Computed values

RPBE//r2SCAN+rVV10 run on initially bare Al(110), after adsorbing 1.1 Cl per nm², reaction Cl(g) → Cl(surface), 0.90 nm² cell (remark: r2SCAN+rVV10 missed its lab check) finished: mean ΔE_rxn from zero up to this coverage = -3.47 eV
RPBE//r2SCAN+rVV10 run on hydroxylated monoclinic HfO2(001), with 7.6 bridging OH per nm², after replacing 7.6 OH per nm² by Cl, reaction OH(surface) + 1/2 Cl2(g) → Cl(surface) + 1/2 O2(g) + 1/2 H2(g), 1.05 nm² cell (remark: not checked against measurements) finished: mean ΔE_rxn from zero up to this coverage = 1.74 eV